Task: estimate the PBEsol result for Mn at the symmetric (10-11)[1-210] tilt GB in Ru (hcp) (solute coverage of 1.52 nm⁻²) (remark: the same calculation in r2SCAN missed its lab check).
Answer: minimum segregation energy over all sites, relative to the most stable bulk Ru site (negative if bound) -0.32 eV